Simulation summary

Calculations on Ga2V5C3 in R-3m, #166 with DFT-r2SCAN yield a real permittivity ε′ at 633 nm of 6.4 and an absorptive part ε2 of the complex permittivity for 633 nm light of 19.
Calculations on Zn2PdIr2MgY3 in Amm2, #38 with DFT-r2SCAN yield a real permittivity ε′ at 633 nm of -5.9 and an absorptive part ε2 of the complex permittivity for 633 nm light of 18.